indium gallium zinc oxide, recoiling O atom, layered Ga/Zn-ordered structure (b < a < c), 1 Ga + 3 In bonded neighbours, 182-atom box, T = 0 K, kick tilted about 3° from [-100], 28° off the nearest bond direction, miss distance 1.1 Å to the In atom 2.0 Å ahead, single 22.6 eV run by r²SCAN molecular dynamics (remark: may be off, as a trajectory didn't conserve energy well; may depend on the k-points and the cell's size) → potential energy increase ΔU with respect to the ideal lattice after 27.87 fs 12.60 eV, potential energy increase ΔU with respect to the ideal lattice after 41.47 fs 11.98 eV, potential energy increase ΔU with respect to the ideal lattice after 61.81 fs 15.70 eV, potential energy increase ΔU with respect to the ideal lattice after 94.44 fs 15.37 eV, potential energy increase ΔU with respect to the ideal lattice after 140.98 fs 14.24 eV, potential energy increase ΔU with respect to the ideal lattice after 210.35 fs 12.69 eV
Zr3Al (Pm-3m), randomly placed Al atoms on Zr sites, 5.8 per 100 lattice sites, or 8% of the Zr sites by LDA on PBEsol geometries → electronic density of states at the Fermi energy, N(EF) 0.75 states/(eV atom)
cobalt at a coherent Σ3 (111)[1-10] twin boundary in face-centered cubic rhodium, replacing Rh, 5.33 solute atoms per nm² by LDA → magnetic moment at the Co solute site 1.57 Bohr magnetons
reaction H2* → 2 H* on Al/Co-terminated CoAl(110) precovered with 7.7 Cl per nm², 0.91 nm² of surface per periodic cell by r²SCAN+rVV10//rev-vdW-DF2 (remark: the same calculation in rev-vdW-DF2 missed its lab check on clean surfaces' barriers; the program warned about an electronic state; the slab's lower magnetic state isn't used; the clean surface's value is doubtful; it binds differently on the clean surface) → coverage-induced shift of the transition-state energy from its clean-surface value, both relative to the gas phase 1.08 eV
gas-phase abstraction reaction of Cl atoms with IrH(PF3)4 to give Ir(PF3)4 and HCl by ωB97M-V//ωB97X-D3(BJ) → quantum tunnelling correction factor at 100 °C from the Eckart model for the highest transition state 1, quantum tunnelling correction factor at 200 °C from the Eckart model for the highest transition state 1, quantum tunnelling correction factor at 300 °C from the Eckart model for the highest transition state 1, quantum tunnelling correction factor at 400 °C from the Eckart model for the highest transition state 1
bare (0001)-oriented Ru, band of the symmetric Ru-F stretch of F bonded to three Ru (3 modes per cell) at the reacting site after the step WF4* → WF3* + F* (earlier: WF6 dissociates at its bond to F, then the fragment gives F to the face), cell covering 1.0 square nanometres by r²SCAN+rVV10 (remark: such values missed their lab check in r2SCAN+rVV10; the product may have lower forms) → ω_harm (lowest mode of the band) 377 cm^-1, harmonic wavenumber of the highest mode in the band 390 cm^-1
diamond(111), with one H on each top C atom, after adsorbing 2.3 O per nm², reaction O(g) → O(surface), 0.88 nm² cell by rev-vdW-DF2//r²SCAN+rVV10 (remark: r2SCAN+rVV10 missed its lab check on metals) → ΔEr averaged over coverage from 0 to this value -4.77 eV
Co(0001) (clean surface), ordered monolayer of the phosphonic acid C18H39O3P (R-PO(OH)2 → RPO3* + H2, R = octadecyl), 3.81 molecules/nm², 1 per cell by r²SCAN+rVV10 on rev-vdW-DF2 geometries (remark: this kind of calculation missed its lab check; such changes were mostly too negative) → WF shift vs. uncoated substrate -0.80 eV
Zr_Al defect near the interface between amorphous ZrO2 and the amorphous Al2O3 beneath it, z = 1.0 Å into a-Al2O3 (z = 0 at interface 1), bonding neighbors: 5 O by TASK (remark: one site in one model; a metastable level in HSE06; the same calculation in HSE06 missed its lab check) → thermodynamic transition level ε(+1/0) relative to the valence band maximum of amorphous ZrO2 4.29 eV
chlorinated m-HfO2(-111) with 2.3 terminal Cl and 6.9 bridging Cl per nm², recoil ejection of HfCl from the surface, outward normal recoil direction for the entire HfCl unit, held by 5 Hf-O and 1 Hf-Cl bonds to the surface, Hf 2.30 Å below the uppermost atom, 1.31 nm² slab at 0 K by r2SCAN → mean Bader charge on the bonded O neighbors before the kick -1.28 e
diffusion of the pair of substitutional Mo and a vacancy on Si sites along the (131) twin boundary in C54 TiSi2, with a the shortest axis and c the longest by PBEsol (remark: not checked against measurements) → energy barrier to migration along [10-1] 1.75 eV, in-plane migration barrier perpendicular to [10-1] 2.51 eV, migration barrier along the easiest direction, referenced to bulk 0.45 eV, migration barrier in the easiest direction minus the bulk's, plus the segregation energy -1.28 eV
B1-phase AlN with Mg occupying 6.25% and W occupying 2.08% of cation sites, zero stress, one Al44Mg3WN48 special quasirandom structure (SQS) by r2SCAN (remark: the same calculation in r2SCAN+rVV10 missed its lab check) → E − Ewz 285.3 meV per formula unit
amorphous indium gallium zinc oxide with an atomic ratio of In:Ga:Zn = 4:2:3, Zn atom (bonded to 5 O; 3.12 Å from the defect) at interstitial H (charge -1; as H on metal; nearest metals Zn at 1.6 Å, In at 2.0 Å, Zn at 2.7 Å, Zn at 2.8 Å and Zn at 3.1 Å) by HSE06 on r²SCAN geometries (remark: such values missed their lab check; a learned potential made the glass; usually not the lowest form at this charge; includes a lasting rearrangement of the glass; the sign means little, as η is near 1) → QCC C_Q for Zn-67 -14.6 MHz
Au single adatom on one-layer MoS2, 3% biaxial stretch by HSE06//r²SCAN+rVV10 (remark: the same calculation in r2SCAN+rVV10 missed its lab check on barriers) → lowest-barrier direction's hop activation energy 0.070 eV
amorphous indium gallium zinc oxide with an atomic ratio of In:Ga:Zn = 1:4:1, O atom (of those within 4 Å) whose 1s level changes most at an O vacancy holding one H (charge -1; with two electrons trapped on metals) by HSE06 ΔSCF on r²SCAN geometries (remark: not checked against measurements; a learned potential made the glass; without the cell's charged background, about 0.2 eV higher per unit of positive charge; some sites may ionize in a larger cell; some sites include a lasting rearrangement of the glass; most sites are probably less stable than at charge +1) → mean O 1s binding energy of 26 sites minus that of all O atoms in the defect-free film -0.35 eV, lowest O 1s core-level shift among 26 sites, relative to the mean O 1s binding energy of the defect-free film -1.30 eV, ΔBE(O 1s) relative to the O mean in the defect-free film (max of 26 sites) 0.94 eV, ΔEB(O 1s) averaged over the 5 sites with a first coordination shell of 2 Ga and 1 Zn, measured from the mean O value in the film without defects -0.43 eV, site-averaged O 1s CLS in 3-fold gallium coordination (4 sites, site BE minus mean O BE in the defect-free film) 0.09 eV, ΔEB(O 1s) averaged over the 6 sites with a first coordination shell of 1 In and 2 Ga, measured from the mean O value in the film without defects -0.47 eV
amorphous HfO2/amorphous In3GaZn2O8 heterostructure, O atom (bonded to 1 H at 1.00 Å, 2 Hf at 2.12 to 2.56 Å and 1 Zn at 2.17 Å; bonded to the added H; 1.0 Å into the amorphous HfO2 from the interface) at Al on In's site with added H (charge +1; 0.6 Å into the amorphous In3GaZn2O8 from the interface) in a stack by HSE06 ΔSCF (remark: atoms' shifts narrowly missed their lab check; one small model of the interface) → defect-induced shift in the O 1s binding energy of the same atom 1.76 eV
low-cristobalite SiO2(101) (single-silanol coverage: 4.9 nm⁻²), band of the O-H stretch of hydrogen-bonded OH bonded to Si (the lower in wavenumber of 2 such; one mode per cell) at the reacting site after the step O-H* + SiMe3(NC4H8) → O-SiMe2(NC4H8)* + CH4, cell covering 1.6 square nanometres by PBEsol (remark: the product may have lower forms) → ⟨d⟩ of the stretching bonds 1.091 Å
titanium monosilicide (Pnma), S at an interstitial site, most stable position, S coordination: 4 Ti + 4 Si by r2SCAN (remark: rough, from a coarse k-mesh) → V_rel 18.1 Å3
the gas-phase protolysis TiI4 + CH3SH → Ti(CH3S)I3 + HI by r²SCAN-D4//ωB97X-D3(BJ) (remark: the same calculation in ωB97M-V missed its lab check on activation energies) → 298 K activation enthalpy for the singlet channel measured from the separated-reactant asymptote 61.3 kJ/mol
amorphous indium gallium zinc oxide with an atomic ratio of In:Ga:Zn = 3:1:1, In atom (bonded to 6 O; 2.68 Å from the defect) at an O vacancy holding two H (charge +2; as one H on metal and a hydroxyl; the missing O was bonded to 4 In; nearest metals In at 2.1 Å, In at 2.5 Å, In at 2.6 Å, In at 3.1 Å and In at 3.7 Å) by r2SCAN (remark: not checked against measurements; a learned potential made the glass; without the cell's charged background, about 0.2 eV higher per unit of positive charge; with the core hole its sign may differ) → initial-state In 1s core-level binding energy shift relative to the In average in the defect-free film 0.31 eV, initial-state In 1s core-level binding energy shift relative to the same atom in the defect-free structure 0.16 eV
clean (111) surface of Cu2O, surface Cu atom (bonded to H and O; 1.0 Å below the adsorbate-free surface's top heavy atom; one of 2 alike) beside reacted SiH4 (split into SiH3 (on Cu and O) and H (on Cu)), θ = 0.81 nm⁻² by r²SCAN on r²SCAN+rVV10 geometries (remark: another termination may be more stable; the surface is metastable, as it has a lower form; includes a rearrangement of the slab; other products may be lower) → Q_Bader of Cu (ground state) 0.37 e, q_Bader(Cu) with the core hole (hole charge included) 0.89 e
hydroxylated α-Al2O3(0001), with 15.3 bridging OH per nm², Al atom (in C3H7AlO; bonded to O, and to 3 O of the surface) of the adsorbed product of the step O-H* + O-AlMe(OiPr)* → (O)2Al(OiPr)* + CH4 (earlier: AlMe2(OiPr) monomer binds at O-H and loses Me as CH4), coverage 0.73 per nm² by PBEsol ΔSCF on r²SCAN+rVV10 geometries (remark: not checked against measurements; the product may have lower forms) → shift in aluminum 2p3/2 binding energy from that of aluminum bonded to O and 2 C in dimethylaluminium isopropoxide vapour -2.17 eV
IrO2 (P42/mnm), Pd on O's site, rich limits set by the pure elements or spontaneous vacancies, ignoring other compounds by optB86b-vdW on r²SCAN geometries (remark: not checked against measurements) → solution energy of Pd under Ir-rich conditions, relative to bulk Pd 4.79 eV, solution energy of Pd under O-rich conditions, relative to bulk Pd 6.21 eV
aqueous reaction Si(CH3)2(OSiH3)(CH=CH2) + H2O → Si(OH)(CH3)2(CH=CH2) + SiH3(OH), un-ionized molecules at 1 M in pure water, without explicit solvation by DLPNO-CCSD(T)/CBS//B3LYP-D4 plus ωB97M-V/SMD solvation (remark: checked against only a few measurements) → Gibbs free energy change for the reaction at 25 °C 10.1 kJ/mol
single H trapped at an O vacancy in amorphous In–Hf–O with an In:Hf cation ratio of 5:1, averaged across sites, EF at the CBM, relative to half the O2 and half the H2 energies by HSE06 (remark: a learned potential made the glass; not checked against measurements) → energy of formation for charge state +1 3.00 eV
otherwise H-saturated Si(110) surface, band of the Si-H stretch of SiH bonded to Ge and two Si (one mode per cell) at the reacting site after the step SiH2Cl* → SiH* + HCl(g) (at two bonded surface atoms (Ge-SiH2Cl and Ge-H)), cell covering 1.3 square nanometres by r²SCAN+rVV10 (remark: not checked against measurements; the product may have lower forms) → infrared intensity I⊥ (per cell, field perpendicular to the surface plane) 7.5 km/mol
Pd_W substitutional defect in amorphous WSi2, site average by r2SCAN (remark: not checked against measurements; a learned potential made the glass) → substitution energy relative to bulk Pd and bulk W 0.01 eV
a-GaZnO (Ga:Zn = 5:1), O atom (bonded to 4 Ga; to 3 Ga without the defect; 2.56 Å from the defect) at interstitial H (charge -1; as H on metal; nearest metals Zn at 1.7 Å, Ga at 1.7 Å, Zn at 2.8 Å, Ga at 3.1 Å and Ga at 3.1 Å) by r2SCAN (remark: not checked against measurements; a learned potential made the glass; usually not the lowest form at this charge; without the cell's charged background, about 0.2 eV higher per unit of positive charge; with the core hole its sign may differ) → initial-state O 1s core-level binding energy shift relative to the O average in the defect-free film -0.28 eV, initial-state O 1s core-level binding energy shift relative to the same atom in the defect-free structure -0.21 eV
wurtzite aluminium nitride, missing N atom next to substitutional Hf on the Al site, charge +1, spin 1/2, about Cs symmetry, nucleus: N with 4 Al at 1.87 to 1.90 Å, 3.61 Å from the atom with the most spin, mean of 2 alike by HSE06 → ¹⁴N isotropic hyperfine coupling constant 17.1 MHz, axial part b of the ¹⁴N hyperfine interaction (A∥ = a_iso + 2b) 2.86 MHz, ¹⁴N nuclear quadrupole coupling constant -0.14 MHz, electric field gradient asymmetry parameter 0.86, Voronoi spin population of the atom 0.060 electrons, s-projected spin magnetization within the atom's PAW sphere 0.006 electrons
B-ditantalum pentoxide (C2/c), substitutional Co on the Ta site by r2SCAN → distance between Co and its nearest neighbor O in the +5 charge state 1.70 Å, Co dopant offset from the lattice site at q = +5 0.59 Å, distance between Co and its nearest neighbor O in the 0 charge state 1.68 Å, Co dopant offset from the lattice site at q = 0 0.18 Å, distance between Co and its nearest neighbor O in the -3 charge state 1.95 Å, Co dopant offset from the lattice site at q = -3 0.10 Å
wurtzite-type GaN with zinc substituted on 8.33% and titanium on 8.33% of the cation sites, (0001) film, equibiaxial strain 0%, one SQS realization (Ga40Zn4Ti4N48), lowest unconstrained path found for polarization switching in 48 f.u. by r2SCAN (remark: not checked against measurements) → energy barrier to polarisation reversal, ΔEb 99.9 meV per formula unit
AlN (wurtzite), Hf content 6.25% of cation sites, compensating cation vacancies 2.08% of cation sites, (0001) film, equibiaxial strain -2%, one SQS realization (Al44Hf3N48), lowest unconstrained path found for polarization switching in 48 f.u. by LDA (remark: not checked against measurements) → energy barrier to polarisation reversal, ΔEb 85.7 meV per formula unit